According to rev-vdW-DF2, NbTiSi2 in Amm2, No. 38 has an average volume per atom of 15 Å3/atom.

At the r²SCAN+D3(BJ) level, barium bromoiodide in Pnma, No. 62 shows an average high-frequency dielectric constant of 3.788 and a n_∞ (orientational average) of 1.946.

According to DFT (PBEsol), LiLa2NbO6 in P21/c (+3% shear strain between [001] and [010]) has a lowest optical phonon frequency at Γ (imaginary shown as negative) of 67.87 cm-1.

At the r²SCAN+SOC level, La2GaSi2 in P4/mbm, No. 127 shows an average volume per atom of 24 Å3/atom.

According to hybrid DFT (HSE06), TaW5 in Cmmm, No. 65 has an average volume per atom of 16 Å3/atom.

According to hybrid DFT (HSE06), FrCsTiCl6 in F-43m, No. 216 has a calculated E_gap of 3.6 eV.

According to vdW-DF3-opt1, Zr2PSe2 in C2/m, No. 12 has an average volume per atom of 22 Å3/atom.

According to DFT (PBEsol), Hf7TiN4 in Imm2, No. 44 has an average volume per atom of 15 Å3/atom.

At the WC level, LiSc2TaO6 in R3, No. 146 shows a formation enthalpy of -3.3 eV per atom.

According to AM05, Na2AlGaS4 in I-4, No. 82 has an average volume per atom of 23 Å3/atom.

According to DFT (PBEsol), In4Ga2P3Bi3 in Pmm2, No. 25 has a lowest optical phonon frequency at Γ (imaginary shown as negative) of 15.30 cm-1.

According to DFT (PBEsol), BaSrIr4Ge4 in Cmmm has a near-Fermi-level density of states (DOS, window half-width ≈ 0.2 eV) of 0.283 states/eV per atom, a Hill-averaged shear modulus G_H of 64.72 GPa, a Hill-averaged Young's modulus of 157.8 GPa, a Poisson's ratio (Voigt–Reuss–Hill average) of 0.219, an isotropic aggregate V_P of 4.043 km s⁻¹ and a transverse sound velocity v_t of the polycrystalline aggregate of 2.426 km s⁻¹.